When interstitial F in TiAlN2 (space group I41/amd) (most stable site, F takes a site of N and pushes that atom out, F next to 2 Al and 3 Ti and 1 N, host N displaced off the lattice sites, F taken from HF with release of H2) is calculated with r2SCAN+rVV10 on rescaled r2SCAN geometries (remark: not checked against measurements), the E_sol (no ZPE) is 4.67 eV and the impurity solution energy after r2SCAN zero-point correction is 4.63 eV. When hydrogen in an interstitial position (Hᵢ) in Al (aluminum) (space group No. 225) (energetically most favorable site, gaseous H₂ as the H reservoir) is calculated with r2SCAN+rVV10 on rescaled r2SCAN geometries, the E_sol (no ZPE) is 0.81 eV and the impurity solution energy after r2SCAN zero-point correction is 0.85 eV. When one Cl2 molecule in C₉₆H₅₄ model of a-C:H at 36 at% H (most favorable site in one cell, center to nearest glass atom 1.66 Å before insertion, shortest contact after insertion 1.93 Å for Cl–H) is calculated with r2SCAN+rVV10 (remark: not checked against measurements; the glass is a bond-switching model; for the intact gas, which may also react with the glass), the gas insertion energy E_ins (w.r.t. the free gas, negative for binding) is 4.22 eV and the zero-point energy correction to the solution energy is 0.07 eV. We ran rev-vdW-DF2 on r2SCAN+rVV10 geometries on one N2 molecule in amorphous AlN (at one cell's lowest site, centred 2.19 Å from the nearest atom of the undisturbed glass, closest contact N to N 2.27 Å) (remark: not checked against measurements; a learned potential made the glass; for the intact gas, which may also react with the glass; the gas is partly an ion, which semilocal DFT favours) and found that its gas insertion energy E_ins (w.r.t. the free gas, negative for binding) is 2.95 eV. When an extra Ge atom in amorphous Si3N4 (charge 0, mean over cells' lowest sites) is calculated with r2SCAN+rVV10 on r2SCAN geometries (remark: not checked against measurements; a learned potential made the glass; the guest binds to a flaw of the glass in some cells), the formation energy in the Ge-rich limit (bulk Ge reference) is 1.86 eV and the dissolution energy with respect to a free Ge atom is -2.20 eV. We ran r2SCAN on hydrogen in an interstitial position (Hᵢ) in Mo₂C (dimolybdenum carbide) (space group No. 60) (lowest-energy site, H coordinated by 6 Mo and 2 C, relative to gas-phase H₂) (remark: not checked against measurements) and found that its E_sol (no ZPE) is 0.20 eV and its solution energy E_sol including zero-point energy is 0.20 eV. We ran r2SCAN+rVV10 on one He atom in amorphous Al₃O₃N network (most favorable site in one cell, center to nearest glass atom 2.26 Å before insertion, shortest contact after insertion 2.35 Å for He–O) (remark: not checked against measurements; a learned potential made the glass) and found that its gas insertion energy E_ins (w.r.t. the free gas, negative for binding) is 0.33 eV and its zero-point energy correction to the solution energy is 0.06 eV. We ran r2SCAN+rVV10 on rescaled r2SCAN geometries on B trapped at a vacancy of N in TiN (space group Fm-3m) (B next to 6 Ti, including the vacancy's formation, B taken from B2H6 with release of H2, removed N referred to the pure element) (remark: not checked against measurements) and found that its E_sol (no ZPE) is 2.77 eV and its impurity solution energy after r2SCAN zero-point correction is 2.46 eV.